Calculated properties

DFT-HSE06 run on tungsten on the zinc site with added hydrogen near the interface of a-HfO2 on a-InGaZn4O7, at a depth of 2.7 Å in amorphous InGaZn4O7 from interface 1 (remark: one site in one model; its depth differs with its charge) finished: net spin magnetic moment in charge state +5 = 0.00 Bohr magnetons
LC-ωPBE-D3(BJ)/SMD//B3LYP-D4 run on oxidative attack of H2O2 on the Si–Si bond of SiH2(SiH3)–SiH3 (a cluster representing silicon) in water, multistep oxidation, 1 extra explicit water, 1 M etchant (remark: this method missed its lab check) finished: Gibbs energy of activation at 25 °C taken as the largest increase from the reactants or any preceding minimum = 150.7 kJ mol⁻¹, log10 of the Eyring rate constant per bond (s⁻¹) at 25 °C and 1 M etchant = -13.6